First-principles data

crystal; space group; case; functional; result
TiPtPdAu; I-4m2; (100) surface, 5.9 Å film; DFT (PBEsol); DOS near E_F (about ±0.2 eV) 0.970 states/eV per atom
LaY4P5; Immm; (001) surface, 10.0 Å film; DFT (PBEsol); DOS near E_F (about ±0.2 eV) 0.303 states/eV per atom
Ta6Nb5; C2/m; (100) surface, 11.7 Å film; DFT (PBEsol); DOS near E_F (about ±0.2 eV) 1.272 states/eV per atom
YScAuAg; F-43m; -; mBEEF; "DOS near E_F (about ±0.2 eV) 0.622 states/eV per atom; average band velocity magnitude at E_F 4.910 10⁵ m/s"